Simulation summary

| crystal | symmetry | system | method | remark | distance between the Si-Si neighbours that the load stretches most (at 0% shear strain) [Å] | distance between the Si-Si neighbours that the load stretches most (at 1.4% shear strain) [Å] | distance between the Si-Si neighbours that the load stretches most (at 3.5% shear strain) [Å] | distance between the Si-Si neighbours that the load stretches most (at 7% shear strain) [Å] | distance between the Si-Si neighbours that the load stretches most (at 10.5% shear strain) [Å] | distance between the Si-Si neighbours that the load stretches most (at 12.2% shear strain) [Å] |
|---|---|---|---|---|---|---|---|---|---|---|
| Si | Fd-3m, No. 227 | ordered alloy formed by replacing 1 out of every 16 Si atoms with N, charge-neutral Si15N cell with R3m symmetry, sheared on the (111) plane in the [11-2] direction, remaining stresses relaxed to zero | r²SCAN | the cell distorts with no load, and only one orientation of that was followed | 2.342 | 2.343 | 2.344 | 2.348 | 2.355 | 2.359 |